First-principles data

Task: estimate the DFT (PBEsol) result for Li3Ga2AlS5O (Cm, no. 8).
Answer: mixing enthalpy with respect to C2/m Li3Ga2AlO6 and C2/m Li3Ga2AlS6 73.88 meV/atom